Calculated properties

| Formula | Symmetry | System | Theory | Remark | Result |
|---|---|---|---|---|---|
| D03 V₃Al | - | neutral vanadium-site vacancy (next to 8 V), supercell size: 32 atoms | DFT (LDA) | doubtful: the average over energy may be far from the value at the Fermi level itself, and can even change the other way | density of states N(E) averaged over approximately E_F ± 0.4 eV 1.049 states/eV per atom |
| Zr₂GaC | R3̄m, #166 | - | WC | - | density of states N(E) averaged over approximately E_F ± 0.4 eV 0.395 states/eV per atom |
| Ti₂Ru₃Ga | P3̄m1, #164 | - | DFT-HSE06 | - | density of states N(E) averaged over approximately E_F ± 0.4 eV 0.404 states/eV per atom |
| Ni₆Ge₂Si | P6̄2m, #189 | Pt substitutional on Ni (13-fold site), 1-in-18 replacement | vdW-DF3-opt2 | - | density of states N(E) averaged over approximately E_F ± 0.4 eV 0.347 states/eV per atom |
| U₂Co₂In | P4/mbm, #127 | La substitutional on U, 1-in-12 replacement | TM | - | density of states N(E) averaged over approximately E_F ± 0.4 eV 1.705 states/eV per atom |
| TaNi₃ | P6₃/mmc, #194 | Mo substitutional on Ta, 1-in-6 replacement | DFT-r2SCAN | - | density of states N(E) averaged over approximately E_F ± 0.4 eV 0.565 states/eV per atom |
| HfZr₆In | P4/mmm, #123 | - | TM | - | density of states N(E) averaged over approximately E_F ± 0.4 eV 1.219 states/eV per atom |
| Y₈GaSb₃Te₄ | R3̄m, #166 | - | DFT-PBEsol | - | density of states N(E) averaged over approximately E_F ± 0.4 eV 0.321 states/eV per atom |
| Heusler TiFe₂Ga | - | neutral antisite Ga on the Ti sublattice, supercell size: 32 atoms | DFT-r2SCAN | doubtful | density of states N(E) averaged over approximately E_F ± 0.4 eV 0.928 states/eV per atom; DOS spin polarization near E_F -40.56 % |
| Mg₃Pt₃Al₂ | P6₃/mcm, #193 | - | DFT-HSE06 | - | density of states N(E) averaged over approximately E_F ± 0.4 eV 0.305 states/eV per atom |
| Ba₂IrGaN | P4/mmm, #123 | Sr substitutional on Ba, 1-in-12 replacement | r2SCAN+SOC | - | density of states N(E) averaged over approximately E_F ± 0.4 eV 0.582 states/eV per atom |
| Hf₅ZrVN₇ | R3m, #160 | C substitutional on N (site 5 of 7), 14.3% C-doped | GAM | not the ground state; doubtful | density of states N(E) averaged over approximately E_F ± 0.4 eV 0.422 states/eV per atom |
| FeSi-type PtAl | - | Pd substitutional on Al, 1-in-16 replacement | rev-vdW-DF2 | - | density of states N(E) averaged over approximately E_F ± 0.4 eV 0.330 states/eV per atom |
| PtNi₃CuAl₃ | P4mm, #99 | Rh substitutional on Pt, 1-in-4 replacement | DFT (LDA) | - | density of states N(E) averaged over approximately E_F ± 0.4 eV 0.428 states/eV per atom |
| Mg2Pd | I41/amd | neutral Mg vacancy (14-fold site), 48-atom cell | DFT-HSE06 | - | density of states N(E) averaged over approximately E_F ± 0.4 eV 0.325 states/eV per atom |
| YPd | P2₁/m, #11 | - | optB88-vdW | - | density of states N(E) averaged over approximately E_F ± 0.4 eV 0.669 states/eV per atom |